First-principles data

At the PET-OMAD-S (machine-learned potential) level, cubic copper indium gallium sulfide CuIn<sub>4</sub>GaS<sub>8</sub> [F-43m] (remark: without LO-TO splitting) shows a top zone-centre optical mode of 365 cm⁻¹. At the PBE+D3(BJ) level, monoclinic aluminum chloride [C2/m] ((001) in-plane biaxial strain of -1%) (remark: without LO-TO splitting) shows a top zone-centre optical mode of 450 cm⁻¹.